Formula  Space group  Case  Functional  Remark  Result
Ba2ZrTiO6  P4/mmm  -2.4% biaxial strain in the (001) plane  PBE  doubtful  hole eff. mass (directional harmonic avg.) 1.175 m0
AlB3N4  P-6m2  at 6 GPa  LDA  -  hole eff. mass (directional harmonic avg.) 1.237 m0
Zn2SnGeO6  R3  -1.5% biaxial strain in the (0001) plane  r²SCAN  -  hole eff. mass (directional harmonic avg.) 2.455 m0
LiFeBiNbO6  Pm  -  PBEsol  doubtful  hole eff. mass (directional harmonic avg.) 3.534 m0
SnSi2O6  C2  -  PBE  doubtful  hole eff. mass (directional harmonic avg.) 3.163 m0
GaB5N4P2  Amm2  at 4.5 GPa  PBE+D3(BJ)  doubtful  hole eff. mass (directional harmonic avg.) 0.376 m0
LiAlBr4  Cmmm  -  PBE+D3(BJ)  -  hole eff. mass (directional harmonic avg.) 1.076 m0
ScInGa2O6  P3m1  +1% biaxial strain in the (0001) plane  WC  doubtful  hole eff. mass (directional harmonic avg.) 1.734 m0
Ba2TiPbO6  Fm-3m  -  WC  -  hole eff. mass (directional harmonic avg.) 1.179 m0; G_Hill 89.42 GPa; aggregate Young's modulus Y (VRH) 223.8 GPa; single-crystal elastic constant C11 283.1 GPa; single-crystal elastic constant C12 83.53 GPa
YTaO4  Cmmm  -  LDA  -  hole eff. mass (directional harmonic avg.) 2.302 m0
Sr2ZrTiO6  Amm2  started as Amm2  r²SCAN  doubtful  hole eff. mass (directional harmonic avg.) 1.357 m0
AlInGa2O6  P-3m1  +1% biaxial strain in the (0001) plane  GLLB-SC  doubtful  hole eff. mass (directional harmonic avg.) 2.019 m0
CdZnSi4O10  Amm2  -  PBEsol  doubtful  hole eff. mass (directional harmonic avg.) 4.974 m0
Cu2CaSnSe4  I-42m  -  PBE  doubtful  hole eff. mass (directional harmonic avg.) 0.765 m0
ordered Sn0.5Si0.5O2  P21  -  PBEsol  doubtful  hole eff. mass (directional harmonic avg.) 4.808 m0
BaHfO2S  P4/mmm  -  PBE  doubtful  hole eff. mass (directional harmonic avg.) 1.488 m0